Computed values

## pre-reactive complex for gas-phase ligand exchange between PtHCl(CO)$_{2}$ and BH$_{3}$ to form PtH$_{2}$(CO)$_{2}$ and BH$_{2}$Cl, singlet
ωB97X-D3(BJ) results
ΔS with respect to the free reactants at 298 K and 1 bar: -138.6 J/(mol K)
Σq_Hirshfeld (atoms of reactant 1): 0.38 e

## bare wurtzite ZnO(10-10), ordered monolayer of the thiol C12H10S (R-SH → RS* + H*, R = biphenyl-4-yl, H* on a surface anion), 2.98 molecules per nm², 1 per cell
BEEF-vdW on rev-vdW-DF2 geometries results
remark: this kind of calculation missed its lab check; such changes were mostly too negative
coating-induced vacuum level shift without band bending: -0.61 eV